## bare β-Si3N4 (0001) surface, surface Si atom (bonded to 3 N, and to F of the adsorbate; 0.3 Å below the adsorbate-free surface's top heavy atom; one of 3 alike) beside reacted MoF6 (split into F3Mo (on N) and 3 × F (on Si)), coverage = 0.67/nm2
r²SCAN+rVV10 results
remark: the surface is metastable, as it has a lower form; other products may be lower
shortest bond length Si-N: 1.61 Å
longest bond length Si-N: 1.79 Å
bond length Si-F (to the adsorbate): 1.67 Å